Computed values

Q: What does HSE06 on r2SCAN+rVV10 geometries give for a free-standing (010) film of 2 cation layers cut from antipolar orthorhombic (Pbca) ZrO2 (indexed on a 10.1 × 5.3 × 5.1 Å cell, bare) (remark: not checked against measurements)?
A: The energy of the parent bulk crystal relative to the bulk monoclinic (P21/c) phase is 55.1 meV per cation.

Q: What does one-shot HSE06 on r2SCAN+rVV10 orbitals and geometries give for a free-standing (111) film of 2 cation layers cut from cubic P-43m HfO2 (bare) (remark: not checked against measurements)?
A: The energy of the parent bulk crystal relative to the bulk monoclinic (P21/c) phase is 184.8 meV per cation.

Task: estimate the HSE06 on r2SCAN+rVV10 geometries result for a free-standing (001) film of 2 cation layers cut from polar orthorhombic (Pca21) Hf0.5Zr0.5O2 (polar axis c, Hf and Zr in alternate planes, in-plane lattice relaxed, with areas as cut, bare, faces named by its polarization as cut) (remark: not checked against measurements).
Answer: energy of the parent bulk crystal relative to the bulk monoclinic (P21/c) phase 67.1 meV per cation